{"formula": "Ba2GeBiAs", "sg": "P21/m, no. 11", "xc": "r2SCAN+rVV10", "electric field gradient Vzz at Ge [×10²¹ V/m²]": -9.36, "asymmetry parameter of the electric field gradient at Ge": 0.72, "absolute value of eQV_zz/h at the germanium nucleus [MHz]": 44.4, "frequency of the uppermost Ge NQR line [MHz]": 7.08, "electric field gradient Vzz at Bi [×10²¹ V/m²]": -62.3, "asymmetry parameter of the electric field gradient at Bi": 1}
{"formula": "barium zirconium tungsten nitride Ba2ZrW2N6", "sg": "R-3m, no. 166", "xc": "r²SCAN", "electric field gradient Vzz at Ba [×10²¹ V/m²]": 8.89, "asymmetry parameter of the electric field gradient at Ba": 0.00, "absolute value of eQV_zz/h at the barium nucleus [MHz]": 50.7, "frequency of the uppermost Ba NQR line [MHz]": 25.4, "electric field gradient Vzz at Zr [×10²¹ V/m²]": -3.79, "asymmetry parameter of the electric field gradient at Zr": 0.00}